According to DFT (r2SCAN), HfTi2C2 [R-3m] has an average interband contribution to Im(ε) in the 800–2500 nm range of 25.

At the DFT (r2SCAN) level, Hf2Zn2Al [P4/mbm] shows an average atomic basin volume of hafnium from Bader analysis of 16.2 Å3, an average atomic basin volume of zinc from Bader analysis of 20.4 Å3 and an average atomic basin volume of aluminum from Bader analysis of 14.4 Å3.

According to DFT (r2SCAN), VAlB [Cmcm] has a maximum ρλ over the transport axes of 53.2 ×10⁻¹⁶ Ω m² and a current spin polarization of -2 %.

According to r2SCAN+rVV10, C18H16CdN14O2 [P-1] has an elastic tensor component C11 of 25.4 GPa, an elastic tensor component C12 of 16.8 GPa, an elastic tensor component C13 of 14.3 GPa, an elastic tensor component C22 of 63.2 GPa, an elastic tensor component C23 of 44.3 GPa and an elastic tensor component C33 of 50.1 GPa.

At the r2SCAN+rVV10 level, Sr2PdZn [R3m] shows an elastic tensor component C11 of 57.8 GPa, an elastic tensor component C12 of 30.7 GPa, an elastic tensor component C13 of 12.9 GPa, an elastic tensor component C33 of 32.3 GPa, an elastic tensor component C44 of 6.8 GPa and an elastic tensor component C14 of 2.4 GPa.

At the r2SCAN+rVV10 shifted to the HSE06 gap level, C4H16Br3CeO4 [P-1] shows a refractive index for 589 nm light polarised at an angle of 23° to the b-axis of 1.53, an index of refraction at 589 nm along a principal axis tilted 34° from a of 1.56 and a refractive index at 589 nm at 41° to the c axis of 1.58.

At the r2SCAN+rVV10 level, Na2TlCl3 [Pmc21] shows an average atomic basin volume of sodium from Bader analysis of 9.3 Å3, an average atomic basin volume of thallium from Bader analysis of 30.2 Å3 and an average atomic basin volume of chlorine from Bader analysis of 33.6 Å3.

At the DFT (r2SCAN) level, Ba3Pd3Au2 [Cmcm] shows an interband ε_2 at 0.5 eV of 33, an interband ε_2 at 0.75 eV of 27, an interband ε_2 at 1 eV of 20, an interband ε_2 at 1.25 eV of 17, an interband ε_2 at 1.5 eV of 13 and an interband ε_2 at 2 eV of 11.